Simulation summary

SrZn$_{2}$N$_{2}$ (P-3m1, trigonal) by RPA@r2SCAN → formation energy -0.4 eV atom⁻¹
PdNi$_{2}$Ga (P4/mmm, tetragonal) by PET-OMat-S (machine-learned potential) → formation energy -0.3 eV atom⁻¹
Ga$_{5}$As$_{4}$Bi (Imm2, orthorhombic) by DFT-r2SCAN → formation energy -0.3 eV atom⁻¹
AgTlSnCl3F3 (P1) by SevenNet-l3i5 (machine-learned potential) → formation energy -1.5 eV atom⁻¹
Rh$_{2}$PtNiAl$_{4}$ (R-3m, rhombohedral) by MACE-MPA-0 (machine-learned potential) → formation energy -0.9 eV atom⁻¹
VRuGa (I4mm, tetragonal) by DFT-HSE06 → formation energy -0.5 eV atom⁻¹
Sr2CdO3 (I4/mmm) by AM05 → formation energy -2.1 eV atom⁻¹
WMoIrRh (Pmmm) by DFT-HSE06 (remark: doubtful: it includes the strain energy of another functional's geometry) → formation energy -0.3 eV atom⁻¹